Simulation summary

[ωB97M-V//r2SCAN+rVV10] SiH2I2 on Si(100)-(2×1) with each dimer atom capped by a single H, coverage 0.85 per nm², intact (remark: not checked against measurements): adsorption energy E_ads (negative = exothermic) = -0.50 eV
[r2SCAN+rVV10] monoclinic ZrO2 (P21/c), clamped to the polar phase's (001) plane at +2% biaxial strain, in its own lowest orientation: mean net Bader charge of Zr = 2.68 e, mean net Bader charge of O = -1.34 e
[harmonic transition-state theory on r2SCAN+rVV10//rev-vdW-DF2] elementary step CH3CHCH2* → CH2CHCH2* + H* on the Si-terminated (011) surface of IrSi (axes b < a < c) (remark: the same calculation in rev-vdW-DF2 missed its lab check on barriers): log10 of the forward rate constant in s⁻¹ at 200 °C = 6.5, log10 of the forward rate constant in s⁻¹ at 300 °C = 7.7, log10 of the forward rate constant in s⁻¹ at 400 °C = 8.6, common logarithm of the rate constant of the back reaction in s⁻¹ per site, at 300 °C and unit coverages = 4.0, log₁₀ of the surface reaction probability per collision from the gas phase at 300 °C = 0.0
[RPBE//rev-vdW-DF2] the reaction CH3C* → CH3* + C* on Ru/Si-terminated CsCl-type RuSi(110): E_TS − E_IS, with the adsorbed reactant as initial state = 1.86 eV
[r2SCAN+rVV10] clean Cu(111) surface, surface Cu atom (bonded to 9 Cu, and to O of the adsorbate; 0.1 Å above the adsorbate-free surface's top heavy atom) beside intact adsorbed benzaldehyde, coverage 1.14 per nm²: shortest Cu–Cu bond length = 2.46 Å, longest Cu–Cu bond length = 2.59 Å, substrate–adsorbate bond distance d(Cu–O) = 2.03 Å
[HSE06] beta-SiC, La atom occupying a C lattice site (remark: a charge may not be stable; not checked against measurements): highest stable charge state = 5 e
[DD-PBE0] single water molecule incorporated molecularly or as two hydroxyl groups in amorphous InGaZnO4 with a low density of 4.75 g cm⁻³, at a site beside a void where it rests at charge 0 as two hydroxyls, with O bonded to Zn at 2.08 Å, In at 2.22 Å, Zn at 2.23 Å, and O bonded to Zn at 2.01 Å, In at 2.36 Å, In at 2.37 Å (remark: a learned potential made the glass; not checked against measurements, and a related check on crystals missed; one site in one model): energy change on splitting the molecule into two hydroxyl groups = -0.53 eV
[optB88-vdW//rev-vdW-DF2] dissociation of adsorbed Ni(CH2CHCH2)2 into Ni(CH2CHCH2)(CH2CHCH)* and H* on Si-terminated NiSi2(111) (remark: this method puts whole depositions too far uphill): energy of reaction with all species adsorbed separately = 0.17 eV